compound & space group & system & functional & remark & smallest-magnitude principal value of the ⁸⁹Y hyperfine tensor [MHz] & intermediate-magnitude principal component of A(⁸⁹Y) [MHz] & largest-magnitude principal component of A(⁸⁹Y) [MHz] \\
\hline
cubic Y$_{2}$O$_{3}$ & Ia$\bar{3}$, No. 206 & oxygen-site nitrogen neighboring an yttrium vacancy, charge 0, spin 1, on the Y site with 6 O at a mean 2.28 Å, about C1 symmetry, nucleus: Y with 5 O at 2.18 to 2.31 Å and 1 N at 2.75 Å, 2.75 Å from the atom with the most spin & HSE & the isotropic part lacks core polarization & -3.85 & -3.88 & -7.00 \\